Computed values

the gas-phase reaction Zr(GeH3)Cl3 → ZrCl3 + GeH3 by a collision-limit estimate on ωB97M-V//PBE0-D3(BJ) (remark: not checked against measurements) → log10 of the upper limit to the high-pressure-limit rate constant (s⁻¹) at 200 °C -6.1, log10 of the upper limit to the high-pressure-limit rate constant (s⁻¹) at 300 °C -1.9, log10 of the upper limit to the high-pressure-limit rate constant (s⁻¹) at 400 °C 1.0
gas-phase reaction TiCl3I → TiCl3 + I by a collision-limit estimate on r²SCAN-D4//PBE0-D3(BJ) (remark: not checked against measurements) → log10 of the upper limit to the high-pressure-limit rate constant (s⁻¹) at 200 °C -11.5, log10 of the upper limit to the high-pressure-limit rate constant (s⁻¹) at 300 °C -6.6, log10 of the upper limit to the high-pressure-limit rate constant (s⁻¹) at 400 °C -3.2
gas-phase reaction InMe2Cl → InMe2 + Cl by a collision-limit estimate on CCSD(T)//PBE0-D3(BJ) (remark: not checked against measurements) → log10 of the upper limit to the high-pressure-limit rate constant (s⁻¹) at 200 °C -29.1, log10 of the upper limit to the high-pressure-limit rate constant (s⁻¹) at 300 °C -21.0, log10 of the upper limit to the high-pressure-limit rate constant (s⁻¹) at 400 °C -15.4
gas-phase reaction PCl4 → PCl3 + Cl by a collision-limit estimate on CCSD(T)//PBE0-D3(BJ) (remark: not checked against measurements) → log10 of the upper limit to the high-pressure-limit rate constant (s⁻¹) at 200 °C 7.2, log10 of the upper limit to the high-pressure-limit rate constant (s⁻¹) at 300 °C 8.7, log10 of the upper limit to the high-pressure-limit rate constant (s⁻¹) at 400 °C 9.7
gas-phase reaction InEtCl2 → InEtCl + Cl by a collision-limit estimate on r²SCAN-D4//PBE0-D3(BJ) (remark: not checked against measurements) → log10 of the upper limit to the high-pressure-limit rate constant (s⁻¹) at 200 °C -23.7, log10 of the upper limit to the high-pressure-limit rate constant (s⁻¹) at 300 °C -16.6, log10 of the upper limit to the high-pressure-limit rate constant (s⁻¹) at 400 °C -11.5
gas-phase reaction Te(SiH3)2 → Te(SiH3) + SiH3 by a collision-limit estimate on ωB97M-V//PBE0-D3(BJ) (remark: not checked against measurements; spin-orbit coupling is treated only roughly) → log10 of the upper limit to the high-pressure-limit rate constant (s⁻¹) at 200 °C -11.1, log10 of the upper limit to the high-pressure-limit rate constant (s⁻¹) at 300 °C -6.0, log10 of the upper limit to the high-pressure-limit rate constant (s⁻¹) at 400 °C -2.4
gas-phase reaction RhCp(CO)(PMe3) → RhCp(CO) + PMe3 by a collision-limit estimate on ωB97M-V//PBE0-D3(BJ) (remark: not checked against measurements; a ground state's spin is unsure) → log10 of the upper limit to the high-pressure-limit rate constant (s⁻¹) at 200 °C -7.6, log10 of the upper limit to the high-pressure-limit rate constant (s⁻¹) at 300 °C -2.9, log10 of the upper limit to the high-pressure-limit rate constant (s⁻¹) at 400 °C 0.3
the gas-phase reaction NbF4Cl → NbF4 + Cl by a collision-limit estimate on PBE0-D3(BJ) (remark: not checked against measurements) → log10 of the upper limit to the high-pressure-limit rate constant (s⁻¹) at 200 °C -21.7, log10 of the upper limit to the high-pressure-limit rate constant (s⁻¹) at 300 °C -14.9, log10 of the upper limit to the high-pressure-limit rate constant (s⁻¹) at 400 °C -10.2
gas-phase reaction Sc(mmp)3 → Sc(mmp)2 + mmp, mmp: 1-methoxy-2-methyl-2-propoxo by a collision-limit estimate on ωB97M(2)//PBE0-D3(BJ) (remark: not checked against measurements) → log10 of the upper limit to the high-pressure-limit rate constant (s⁻¹) at 200 °C -39.6, log10 of the upper limit to the high-pressure-limit rate constant (s⁻¹) at 300 °C -28.9, log10 of the upper limit to the high-pressure-limit rate constant (s⁻¹) at 400 °C -21.4
gas-phase reaction Ge(vinyl)4 → Ge(vinyl)3 + vinyl by a collision-limit estimate on PBE0-D3(BJ) (remark: not checked against measurements) → log10 of the upper limit to the high-pressure-limit rate constant (s⁻¹) at 200 °C -18.1, log10 of the upper limit to the high-pressure-limit rate constant (s⁻¹) at 300 °C -11.5, log10 of the upper limit to the high-pressure-limit rate constant (s⁻¹) at 400 °C -6.9
gas-phase reaction [Cu(NH2)]2 → 2 Cu(NH2) by a collision-limit estimate on ωB97M(2)//PBE0-D3(BJ) (remark: not checked against measurements) → log10 of the upper limit to the high-pressure-limit rate constant (s⁻¹) at 200 °C -10.1, log10 of the upper limit to the high-pressure-limit rate constant (s⁻¹) at 300 °C -5.1, log10 of the upper limit to the high-pressure-limit rate constant (s⁻¹) at 400 °C -1.7
the gas-phase reaction AsMe2(iBu) → AsMe2 + iBu by a collision-limit estimate on r²SCAN-D4//PBE0-D3(BJ) (remark: not checked against measurements) → log10 of the upper limit to the high-pressure-limit rate constant (s⁻¹) at 200 °C -6.4, log10 of the upper limit to the high-pressure-limit rate constant (s⁻¹) at 300 °C -1.8, log10 of the upper limit to the high-pressure-limit rate constant (s⁻¹) at 400 °C 1.4
the gas-phase reaction SnH3(NH2) → SnH3 + NH2 by a collision-limit estimate on ωB97M(2)//PBE0-D3(BJ) (remark: not checked against measurements) → log10 of the upper limit to the high-pressure-limit rate constant (s⁻¹) at 200 °C -17.2, log10 of the upper limit to the high-pressure-limit rate constant (s⁻¹) at 300 °C -11.2, log10 of the upper limit to the high-pressure-limit rate constant (s⁻¹) at 400 °C -6.9
gas-phase reaction Ni(CO)3(NMe3) → Ni(CO)2(NMe3) + CO by a collision-limit estimate on ωB97M(2)//PBE0-D3(BJ) (remark: not checked against measurements) → log10 of the upper limit to the high-pressure-limit rate constant (s⁻¹) at 200 °C 3.3, log10 of the upper limit to the high-pressure-limit rate constant (s⁻¹) at 300 °C 6.0, log10 of the upper limit to the high-pressure-limit rate constant (s⁻¹) at 400 °C 7.9
the gas-phase reaction Li(triaz) → Li + triaz, triaz: 1,3-diisopropyltriazenido by a collision-limit estimate on r²SCAN-D4//PBE0-D3(BJ) (remark: not checked against measurements) → log10 of the upper limit to the high-pressure-limit rate constant (s⁻¹) at 200 °C -19.9, log10 of the upper limit to the high-pressure-limit rate constant (s⁻¹) at 300 °C -13.4, log10 of the upper limit to the high-pressure-limit rate constant (s⁻¹) at 400 °C -8.9
gas-phase reaction IrCp(CO)(PMe3) → IrCp(CO) + PMe3 by a collision-limit estimate on CCSD(T)//PBE0-D3(BJ) (remark: not checked against measurements; a ground state's spin is unsure) → log10 of the upper limit to the high-pressure-limit rate constant (s⁻¹) at 200 °C -15.0, log10 of the upper limit to the high-pressure-limit rate constant (s⁻¹) at 300 °C -9.0, log10 of the upper limit to the high-pressure-limit rate constant (s⁻¹) at 400 °C -4.8